Calculated properties

When the reaction O(surface) + F2(g) → 2 F(surface) + 1/2 O2(g) on rearranged form of fluorinated α-Al2O3(1-102), with terminal F and bridging F, after replacing 4.9 O per nm² by 2 F each (surface area of 1.22 nm² per cell) is calculated with RPBE//r²SCAN+rVV10 (remark: not checked against measurements; a rebuilt layer, which a real surface needn't reach), the mean reaction energy (from zero up to this coverage) is -4.19 eV. We ran RPBE//r²SCAN+rVV10 on the reaction H(surface) + HCl(g) → Cl(surface) + H2(g) on partially Cl-substituted Ge(100)-(2×1):H (one H per dimer atom, 6.3 H nm⁻² exchanged for Cl) (surface area of 1.28 nm² per cell) (remark: r2SCAN+rVV10 missed its lab check on metals) and found that its mean reaction energy (from zero up to this coverage) is -0.44 eV and its mean reaction energy (from 4.7 per nm² up to this coverage) is -0.35 eV. When the reaction Br(g) → Br(surface) on clean Rh(111) surface after uptake of 8.0 Br atoms/nm² (surface area of 0.75 nm² per cell) is calculated with RPBE//r²SCAN+rVV10 (remark: r2SCAN+rVV10 missed its lab check; r2SCAN+rVV10's magnetism here may be an artefact), the mean reaction energy (from zero up to this coverage) is -2.10 eV.